formula & system & functional & remark & ⁶⁹Ga A-tensor eigenvalue of least magnitude [MHz] & ⁶⁹Ga A-tensor eigenvalue of intermediate magnitude [MHz] & ⁶⁹Ga A-tensor eigenvalue of largest magnitude [MHz] \\
\hline
gallium mononitride & Sc$_{Ga}$-Mn$_{Ga}$ complex, charge -1, spin 5/2, about Cs symmetry, nucleus: Ga with 4 N at 1.90 to 1.96 Å, 3.18 Å from the atom with the most spin, mean of 2 alike & HSE06 & the isotropic part lacks core polarization & 7.19 & 8.05 & 9.28 \\